DFT results

| compound | system | theory | remark | result |
|---|---|---|---|---|
| structurally reorganized variant of NH2- and NH-bearing amorphous Si3N4 | one impact of a neutral 50 eV Ar atom, normally incident, aimed 1.12 Å from N at depth 4.2 Å and 0.41 Å from Si at depth 5.2 Å, substrate temperature 0 K, depths relative to the highest substrate atom, negative above it | r²SCAN molecular dynamics | one trajectory, not a mean; a learned potential made the glass | projectile's kinetic energy 380.1 fs into the simulation 2.76 eV |
| NiCl2(10-14) facet | ligand transfer Cl* + Si(CH3)3(NMe2) → NMe2* + SiCl(CH3)3, which hands NMe2 to a top Ni atom (originally bonded to 5 Cl), 1.44 nm² slab cell | HSE06-D3(BJ)//r²SCAN+rVV10 | not checked against measurements; its electronic state is in doubt | ΔE_rxn (separated reactants → adsorbed products, before desorption) 0.58 eV |
| bare copper(111) | reaction Si2Cl6 → Si2Cl5* + Cl* at a full inhibitor layer of butanethiol (bound by BuSH → C4H9S* + ½ H2; 6.1 per nm²), less one molecule per cell,, at a gas pressure of 10 Pa, in a 1.48 nm² simulation cell | transition-state theory on r²SCAN+rVV10 | not checked against measurements; the inhibitors move aside, over an unknown barrier; with estimated vibrations | lg(A/s⁻¹) for the forward reaction of the adsorbed reactant, T = 400 °C 13.0; decadic logarithm of the rate coefficient in s⁻¹ for reaction out of the adsorbed state at 400 °C -0.2 |
| Si(CH3)(OH)* → SiCH3* + OH* on Ru(0001) | - | rev-vdW-DF2 | - | transition-state Si–O bond length for the bond being broken 2.38 angstrom; magnitude of the imaginary frequency at the transition state in the rigid-slab approximation 87 cm⁻¹; net Bader charge of the adsorbate at the transition state 0.15 e; ZPE difference between transition state and initial state -0.04 eV |
| rearranged F-bearing amorphous Al2O3 surface in which 2.7 O atoms per nm² have each been replaced by 2 F | reaction O(surface) + 2 HF(g) → 2 F(surface) + H2O(g), 1.11 nm² slab cell | RPBE//r²SCAN+rVV10 | not checked against measurements; one patch of a glass that a learned potential made | avg. reaction energy, zero to current coverage -1.18 eV; mean ΔE_rxn from 1.8 nm⁻² up to this coverage -1.31 eV |
| ZrO2 in the tetragonal P42/nmc structure with Sr replacing 6.25% of the cations, charge-balanced by vacancies on 3.12% of the O sites | in-plane cell vectors of the polar phase's (001) plane scaled by 0% biaxial strain, own orientation of lowest energy, one special quasi-random Zr30Sr2O62 cell | r2SCAN | not checked against measurements; the tetragonal cell is distorted, and is tetragonal only on average | shortest pseudocubic lattice parameter 5.079 angstrom; intermediate pseudo-cubic cell parameter 5.146 angstrom; longest pseudocubic axis 5.310 angstrom |
| [Fe(NO3)(H2O)5]⁺ in aqueous solution | octahedral, quintet, ligand bound by 1 O; ligand, in any protonation state: nitrate | B3LYP-D4/C-PCM with no outer waters | - | interatomic distance from Fe to the ligand's O donor atom 2.176 angstrom; shortest bond distance between iron and an aqua ligand 2.137 angstrom; Fe–H2O bond length (max) 2.154 angstrom |
| gallium nitride (GaN) | vacancy–B complex (V(Ga)–B(Ga)), net spin moment: 2 μB for charge -1, 1 μB for charge -2 | DD-r²SCAN | - | (−/2−) level relative to the valence band maximum 2.14 eV; (−/2−) level's depth below the conduction band minimum 1.55 eV |
| Gd-substituted wurtzite Al0.67Sc0.33N (2.08% cation-site substitution) | 0 GPa, Al31Sc16GdN48 quasirandom supercell, single configuration | HSE06 | - | longitudinal bulk acoustic wave velocity along the c axis, open circuit 8.58 km/s |
| polar orthorhombic (Pca21) Hf0.5Zr0.5O2 with Ga on 6.25% of the cation sites and compensating vacancies on 1.56% of the O sites | clamped to the polar phase's (001) plane at +3% biaxial strain, in its own lowest orientation, one quasi-random Hf15Zr15Ga2O63 cell | r2SCAN | not checked against measurements | energy relative to the monoclinic film 81.8 meV per formula unit |
| uncovered TiN(100) compared with amorphous SiO2 having an OH density of 4.1 nm⁻² | initial uptake of RuO4 after the inhibitor benzenethiol (100 Pa; a layer with a one-molecule gap in each cell wherever it stays), precursor partial pressure 10 Pa | transition-state theory on rev-vdW-DF2//r²SCAN+rVV10 (no better than guessing on published processes) | this method missed its lab check on sticking probabilities; first steps on ideal surfaces, not a film's selectivity; one patch of a glass that a learned potential made; the limits are for a further step that takes 1 s or no time; the slab has a lower form; this approach missed its lab check on selectivity; uptake on TiN(100) is rough | lower-bound estimate of the decadic logarithm of the uptake-rate ratio of TiN(100) to SiO2 at 150 °C 12.2; lower-bound estimate of the decadic logarithm of the uptake-rate ratio of TiN(100) to SiO2 at 250 °C 10.7; lower-bound estimate of the decadic logarithm of the uptake-rate ratio of TiN(100) to SiO2 at 350 °C 9.6; upper limit of log10 of the uptake rate on TiN(100) over that on SiO2 at 150 °C 24.7; upper limit of log10 of the uptake rate on TiN(100) over that on SiO2 at 250 °C 23.1; upper limit of log10 of the uptake rate on TiN(100) over that on SiO2 at 350 °C 21.9 |
| Lu-substituted wurtzite Al0.83Sc0.17N (8.33% cation-site substitution) | 0 GPa, Al36Sc8Lu4N48 quasirandom supercell, single configuration | HSE06 | not checked against measurements | unit-cell dimension a 3.239 angstrom; lattice constant c 5.020 angstrom |